* orthorhombic BiCu₂O₆P (Pnma): r²SCAN electron DOS mass m_de 10 m_e, effective density of states in the conduction band at room temperature 7.9e+20 per cm³, energy of the next same-spin conduction band above the lowest conduction band 0.00 eV, hole effective mass 6.1 m_e, valence-band density-of-states effective mass 5.1 m_e, effective density of states in the valence band at room temperature 2.9e+20 per cm³
* rhombohedral IO₆Rb₂Y (R-3m): r²SCAN EFG tensor eigenvalue V_zz for Y -0.67 ×10²¹ V/m², asymmetry parameter of the electric field gradient at Y 0.00
* tetragonal NiPtZn₂ (P4/mmm): r²SCAN Ni 3d projected DOS at the Fermi level (states/eV per Ni atom) 0.46, Pt 5d projected DOS at the Fermi level (states/eV per Pt atom) 0.19, Zn 3d projected DOS at the Fermi level (states/eV per Zn atom) 0.009
* hexagonal Bi₂Ca₆Rh (P-62m): r2SCAN+rVV10 average QTAIM atomic volume of Ca 16.8 Å³, average QTAIM atomic volume of Rh 57.0 Å³, average QTAIM atomic volume of Bi 56.2 Å³